[r²SCAN+rVV10+SOC] Ag₃Al₂Ta [P6₃/mmc], lattice parameters set to TaCu₃Al₂ values: electronic DOS in a window of about ±0.4 eV centered on the Fermi energy = 0.381 states/eV per atom
[GGA-PBEsol] UNi2Ge2 [I4/mmm], +2% biaxial strain in the (100) plane: electronic DOS in a window of about ±0.4 eV centered on the Fermi energy = 1.694 states/eV per atom, highest spin magnetic moment among all atomic sites = 1.828 μ_B, energy difference ΔE with respect to the unstrained lattice = 6.853 meV/atom, average in-plane normal stress (+ tensile, − compressive) = 3.447 GPa
[GFN1-xTB (tight binding)] γ-O₅Ti₃ [C2/c], uniaxially strained by -2.4% along [100]: electronic DOS in a window of about ±0.4 eV centered on the Fermi energy = 1.371 states/eV per atom, energy difference ΔE with respect to the unstrained lattice = 2.812 meV/atom, uniaxial stress (tension positive) = -3.993 GPa
[TM] Ni₄Pd₂Pt [R3m], NM calculation: electronic DOS in a window of about ±0.4 eV centered on the Fermi energy = 2.073 states/eV per atom
[optPBE-vdW] P₂Pt₁₀TiZn [I4/mmm]: electronic DOS in a window of about ±0.4 eV centered on the Fermi energy = 0.344 states/eV per atom
[vdW-DF2] TiZn₇ [R3̄m], lattice parameters set to MnZn₇ values: electronic DOS in a window of about ±0.4 eV centered on the Fermi energy = 0.552 states/eV per atom
[HISS] Al₅Co₆Ga [Cmmm], -0.5% isotropic strain within the (001) plane: electronic DOS in a window of about ±0.4 eV centered on the Fermi energy = 0.234 states/eV per atom
[r²SCAN] Ga4B2P5Sb [P3m1]: electronic DOS in a window of about ±0.4 eV centered on the Fermi energy = 0.108 states/eV per atom
[HISS] Sr4In2Zn6Sn3Ge5 [Fmm2], -0.75% biaxial strain in the (001) plane (remark: doubtful): electronic DOS in a window of about ±0.4 eV centered on the Fermi energy = 0.130 states/eV per atom
[PBEsol+SOC] OPu [R3̄m] (remark: doubtful): electronic DOS in a window of about ±0.4 eV centered on the Fermi energy = 1.598 states/eV per atom
[r²SCAN] AsIn₃Sb₂ [P3̄m1], uniaxially strained by +0.8% along [0001]: electronic DOS in a window of about ±0.4 eV centered on the Fermi energy = 0.494 states/eV per atom, energy difference ΔE with respect to the unstrained lattice = 0.307 meV/atom, uniaxial stress (tension positive) = 0.447 GPa
[r²SCAN] Co₆NbTi₅ [Cmmm] (remark: doubtful: the average over energy may be far from the value at the Fermi level itself, and can even change the other way): electronic DOS in a window of about ±0.4 eV centered on the Fermi energy = 0.661 states/eV per atom
[rVV10] IrMnO₄ [P2₁]: electronic DOS in a window of about ±0.4 eV centered on the Fermi energy = 0.488 states/eV per atom, spin polarization near the Fermi level = 35.84 %, highest spin magnetic moment among all atomic sites = 2.618 μ_B
[LDA] MoS₈Ti₂V [Pmm2]: electronic DOS in a window of about ±0.4 eV centered on the Fermi energy = 0.448 states/eV per atom
[rev-vdW-DF2] Se₈TaW₃ [P6̄m2], +0.8% isotropic strain within the (0001) plane: electronic DOS in a window of about ±0.4 eV centered on the Fermi energy = 0.220 states/eV per atom, energy difference ΔE with respect to the unstrained lattice = 1.739 meV/atom, average in-plane normal stress (+ tensile, − compressive) = 1.727 GPa
[r²SCAN] CrMn₆Ti₅ [Immm], at 5 GPa: electronic DOS in a window of about ±0.4 eV centered on the Fermi energy = 0.908 states/eV per atom